DFT results

Calculations on SnGeSi2O8 (space group P1) with PBEsol yield an enthalpy of mixing ΔH_mix from the C2 end members GeSiO4 and SnSiO4 of -5.327 meV/atom.